Calculated properties

r²SCAN predicts that NbOI2-structured NbOI2 in the monolayer limit (at +2% strain along the metal-oxygen chain axis with the other axis held, relaxed from a polar start) (remark: not checked against measurements) has a 2D stress along the metal-oxygen chain axis (positive if tensile) of 1.43 N/m and a 2D stress along the halogen-bridged axis (positive if tensile) of 0.09 N/m.